DFT results

HSE06 predicts that a film, in (100) orientation, of Sr₂IrO₃ (about 7 Å thick (on the ordered crystal's own axes), with Rh for the outermost Ir) has a largest single-site spin moment (m_max) of 0.574 μB.
LDA gives Cl substituting for N in Cu3N in Pm-3m (1 in 8) (remark: doubtful: it includes the strain energy of another functional's geometry) a substitution energy of 0.48 eV.
PET-OMAD-S (machine-learned potential) predicts that a neutral Te-on-Pb antisite defect (Te_Pb) (next to 1 Se and 5 Te) in Pb₄Cd₃SeTe₆ in P1̄ (28-atom cell, from the pure elements) has a formation energy E_f of 1.15 eV.
SevenNet-l3i5 (machine-learned potential) gives PdRh₃Ni in Cm a formation energy per atom of 0.08 eV atom⁻¹.
HSE06 gives a Cu substitutional on Fe (Cu_Fe) in Rb₂FeSe₂O₆ in R3̄m (1 in 4) a substitution energy of 2.12 eV.
r2SCAN+SOC gives Ca₄Ag₁₆BiSb₃ in P4̄3m (remark: doubtful: it includes the strain energy of another functional's geometry) a formation energy per atom of -0.23 eV atom⁻¹.
PBEsol gives neutral H at an interstitial site (Hᵢ) in Nb₄VN₅ in P6̄m2 (40-atom cell, from the pure elements) a formation energy E_f of 0.62 eV.
PBEsol gives a Pb₅SnTe₆(010) slab in C2/m (13.6 Å film) an E_vac − E_VBM of 4.52 eV.
r2SCAN+SOC predicts that a RuRhPt₂Al₄(110) slab in P4mm (6.5 Å film) (remark: doubtful: it includes the strain energy of another functional's geometry) has a surface energy γ of 1.62 J m⁻².
HSE06 gives a FeCo₃Pd₃(010) slab in Imm2 (3.5 Å film) (remark: doubtful: it includes the strain energy of another functional's geometry) a surface energy γ of 1.75 J m⁻².
r²SCAN gives an IrPdGe₂(010) slab in Pmn2₁ (11.1 Å film) a surface energy γ of 1.94 J m⁻².
SevenNet-0 (machine-learned potential) predicts that a neutral O vacancy (V_O) (next to 2 Nb) in Ba₃Nb₂TiO₉ in P3̄m1 (30-atom cell, from the pure elements) has a formation energy E_f of 5.84 eV.
r²SCAN gives a HfNiGe₂(100) slab in Pmn2₁ (5.8 Å film) a mean nearest-neighbor separation of 2.459 Å, a slab thickness between the outermost nuclei of 4.473 Å and a minimum interatomic distance of 2.267 Å.
r²SCAN predicts that a MoPt₂Cu(110) slab in P4/mmm (5.8 Å film) has an electronic DOS in a window of about ±0.2 eV centered on the Fermi energy of 0.605 states/eV per atom.
r²SCAN gives a Ta₂Nb₇(010) slab in C2/m (7.0 Å film) a mean nearest-neighbor separation of 2.796 Å, a slab thickness between the outermost nuclei of 4.612 Å and a minimum interatomic distance of 2.783 Å.
LDA predicts that In₆Ga₂P₂As₅Te in Cm (close pair) (remark: doubtful: it includes the strain energy of another functional's geometry) has a pair interaction energy (negative = attractive) of 0.288 eV.
HSE06 predicts that CaGa2AsPO7 in R3 has a formation energy per atom of -2.03 eV atom⁻¹.
r²SCAN gives a Ti substitutional on Zr (Ti_Zr) in ZrFe₂ in I4₁/amd (under -1.5% of biaxial strain in the (001) plane, 1 in 8) (remark: doubtful) an electronic DOS in a window of about ±0.4 eV centered on the Fermi energy of 0.604 states/eV per atom, a spin polarization ratio near the Fermi energy of -10.60 %, a total spin magnetic moment of the cell of 26.09 μB and a largest single-site spin moment (m_max) of 2.221 μB.
PBEsol+DMFT gives Mo2VReTe8 in Imm2 a max. long-lived d moment (PM state) of 0.070 μB and a largest unscreened (instantaneous) d-shell local moment of 1.913 μB.
PET-OMAD-S (machine-learned potential) gives a Pb substitutional on Bi (Pb_Bi) in Pd₅BiSe in P4/mmm (1 in 4) a substitution energy of -0.14 eV.
r2SCAN-L predicts that Zr substituting for Ti in Mg2TiO4 in P4122 (1 in 4) has a substitution energy of -0.36 eV.
LDA gives a two-dimensional (2D) nanosheet of CrGaSe₃ in Cmc2₁ (1 layer) a net magnetic moment μ of 0.60 μB/atom.
optB86b-vdW gives a Pt substitutional on Al (Pt_Al) in Heusler MnFe₂Al (12.5% Pt) (remark: not the ground state) an electronic DOS in a window of about ±0.4 eV centered on the Fermi energy of 1.091 states/eV per atom, a spin polarization ratio near the Fermi energy of 58.58 %, a total spin magnetic moment of the cell of 18.41 μB and a largest single-site spin moment (m_max) of 2.197 μB.
r2SCAN+SOC predicts that a BaCuSi(100) slab in P4/nmm (10.4 Å film) has an electronic DOS in a window of about ±0.2 eV centered on the Fermi energy of 0.438 states/eV per atom.